{"compound": "MgCN₂", "space_group": "#194", "system": "(11-20) facet, film thickness 4.9 Å", "method": "WC", "calculated electronic band gap [eV]": 2.97}